Simulation summary

At the LC-ωPBE-D3(BJ)/SMD//B3LYP-D4 with no outer waters level, the aqueous conversion of [Bi(C2H5O7P2)(H2O)4] (roughly pentagonal bipyramidal, singlet, ligand bound by 1 alcohol O and 2 phosphoryl O, protonated at phosphoryl O ×2) to [Bi(C2H5O7P2)(H2O)5] (dodecahedral, singlet, ligand bound by 3 phosphoryl O, protonated at alcohol O and phosphoryl O) (balanced by liquid water; ligand, in any protonation state: 1-hydroxyethane-1,1-diphosphonate) (remark: not checked against measurements) shows a standard Gibbs energy difference (products − reactants) at 25 °C of 11.5 kJ mol⁻¹.
At the harmonic transition-state theory on r2SCAN+rVV10//rev-vdW-DF2 level, H₂O* → OH* + H* on Ir(211) already carrying 9.1 × 10¹⁴ O adatoms/cm² (A = 1.09 nm²) (remark: the same calculation in rev-vdW-DF2 missed its lab check on clean surfaces' barriers; the layer rearranges into a lower form than its reference; the layer rearranges into a higher form than its reference, and a lower one may exist; the layer has a lower arrangement that the search missed; the search may have missed a lower arrangement of the layer) shows a log10 of the reverse rate coefficient in s⁻¹ per surface site at 300 °C, for unit coverages of the reacting species of 6.7.
At the CCSD(T)//ωB97X-D3(BJ) level, the gas-phase dissociative electron attachment e⁻ + SbCl2(OSiMe3) → SbCl2⁻ + OSiMe3 (remark: not checked against measurements; a ground state's spin is unsure) shows a thermodynamic energy threshold E_thr at 0 K of 2.12 eV.
At the G0W0@ωB97X-D3(BJ)//ωB97X-D3(BJ) level, gaseous CHClBrI (name: bromochloroiodomethane) shows a binding energy of occupied level 1, counted from the highest, with levels of like energy grouped of 9.9 eV, a binding energy of occupied level 2, counted from the highest, with levels of like energy grouped of 10.2 eV, a binding energy of occupied level 3, counted from the highest, with levels of like energy grouped of 11.0 eV, a binding energy of occupied level 4, counted from the highest, with levels of like energy grouped of 11.9 eV, a binding energy of occupied level 5, counted from the highest, with levels of like energy grouped of 12.1 eV and a binding energy of occupied level 6, counted from the highest, with levels of like energy grouped of 14.6 eV.
At the LC-ωPBE-D3(BJ)/SMD//B3LYP-D4 level, the cleavage of the Si–N bond of the silicon nitride cluster model Si(NH₂)₃-NH₂ by H₃PO₄ in aqueous solution (2 additional explicit H₂O, etchant at 1 mol L⁻¹, alternative pathway (associative) rather than the lowest found) (remark: this method missed its lab check; ωB97M-V's Si-N barriers are far below those from measured etch rates) shows an effective activation Gibbs energy at 25 °C (maximum rise above the lowest preceding minimum, reactants included) of 52.0 kJ mol⁻¹.
According to optB88-vdW on rev-vdW-DF2 geometries, an ordered monolayer of the alkene C13H27N (Si-H* + R-CH=CH2 → Si-CH2CH2R*, R = 11-aminoundecyl) on H-terminated Si(111) (one H per surface Si atom) (5.21 molecules/nm², 2 per cell) (remark: this kind of calculation missed its lab check; such changes were mostly too negative) has a work function change upon coating (vacuum level shift, no band bending) of -1.69 eV.
According to r²SCAN, an H atom (neighbours Zn at 1.63 Å (which has 3 O), Ga at 1.79 Å (4 O); nearest O at 2.39 and 2.60 Å) at an O vacancy holding one H (charge +1; as H on metal; the missing O was bonded to 2 Ga and 2 Zn; nearest metals Zn at 1.9 Å, Ga at 1.9 Å, Zn at 2.4 Å, Ga at 2.4 Å and Zn at 3.4 Å) in amorphous Ga-Zn oxide (Ga:Zn = 2:1) (remark: such values missed their lab check, which had only other elements; a learned potential made the glass) has a NQCC C_Q for ²H of 0.071 MHz and a quadrupolar asymmetry parameter η_Q of 0.31.
At the RPBE//rev-vdW-DF2 level, the reaction Al(CH3)2Cl* → Al(CH3)2* + Cl* on Al-terminated γ-TiAl(110) precovered with 4.4 N(CH3)2 per nm² (A = 1.37 nm²) (remark: the saddle has no imaginary mode on a rigid slab; the layer rearranges into a higher form than its reference, and a lower one may exist; it binds differently on the clean surface) shows an E_TS(covered) − E_TS(clean), both relative to the gas phase of 2.33 eV.